LAK on r2SCAN geometries predicts that an O atom (bonded to 1 In, 1 Ga and 1 Zn; 3.68 Å from the defect) at interstitial H (charge +1; as a hydroxyl; nearest metals In at 2.6 Å, In at 2.6 Å, Zn at 3.7 Å, Zn at 3.7 Å and Zn at 3.8 Å) in amorphous InGaZnO4 of low density (4.75 g/cm³) (remark: such values missed their lab check; a learned potential made the glass) has an electric quadrupole coupling constant C_Q of the O-17 nucleus of 5.43 MHz.